{"formula": "CaGe2P2", "sg": "R-3m", "xc": "HSE", "electronic density of states near the Fermi level (within about 0.2 eV) [states/eV per atom]": 0.049}
{"formula": "TiVFeCo", "sg": "F-43m", "case": "Nb substituting for Ti, 1 in 8", "xc": "PET-OMat-S (machine-learned potential)", "energy of substitution [eV]": 0.87}
{"formula": "MnCo4Al3", "sg": "R-3m", "xc": "SevenNet-0 (machine-learned potential)", "volume per atom [Å³ per atom]": 11.5}
{"formula": "SrCuPtGe2", "sg": "I-4m2", "case": "(100) surface plane, thickness t = 6.4 Å", "xc": "r2SCAN+SOC", "work function φ [eV]": 3.71}
{"formula": "Sn3Ge6Si14P", "sg": "P1", "case": "near pair", "xc": "r²SCAN", "lattice parameter along the a axis [Å]": 10.50, "lattice parameter b [Å]": 10.48, "lattice constant c [Å]": 11.33, "closest separation of the P atom pair [Å]": 2.614}
{"formula": "MgSc2Si2", "sg": "P4/mbm", "case": "Mn replacing Sc, 1 in every 12 substituted", "xc": "GGA-PBEsol", "electronic density of states near the Fermi level (within about 0.4 eV) [states/eV per atom]": 0.454, "spin polarization around the Fermi energy [%]": 4.07, "net spin magnetic moment per cell [Bohr magnetons]": 2.954, "highest spin magnetic moment among all atomic sites [Bohr magnetons]": 3.216}
{"formula": "Si7C", "sg": "Pm", "case": "As replacing Si (site 2 of 7), 1 in every 28 substituted", "xc": "HSE", "remark": "doubtful: it includes the strain energy of another functional's geometry", "energy of substitution [eV]": 0.76}
{"formula": "La6NSe3S2", "sg": "C2/m", "case": "neutral interstitial S, 36-site supercell, all Δμ = 0 relative to the elemental phases", "xc": "HSE", "remark": "doubtful: it includes the strain energy of another functional's geometry", "formation energy [eV]": -2.57}
{"formula": "Ni16CrIn15", "sg": "Fm-3m", "xc": "r²SCAN", "lattice parameter along the a axis [Å]": 12.41}
{"formula": "La2Pd4Al3Si", "sg": "P-4m2", "case": "Pt replacing Pd (site 2 of 3), 1 in every 16 substituted", "xc": "r²SCAN", "energy of substitution [eV]": -0.68}
{"formula": "BaCuGe3", "sg": "I4mm", "case": "(100) surface plane, thickness t = 6.8 Å", "xc": "PBEsol+SOC", "remark": "doubtful: it includes the strain energy of another functional's geometry", "γ_surf [J m-2]": 0.77}
{"formula": "Nb2Mo2S7Se", "sg": "Pm", "case": "Br replacing S (site 2 of 7), 1 in every 14 substituted", "xc": "LDA", "electronic density of states near the Fermi level (within about 0.4 eV) [states/eV per atom]": 0.455}